Computed values

DFT-PBEsol gives tetragonal Mn4Fe3Ni [I4/mmm] a bulk modulus of 209 GPa.
SevenNet-l3i5 (machine-learned potential) predicts that trigonal Nb3Co2RuSi3 [P3m1] has a bulk modulus of 178 GPa.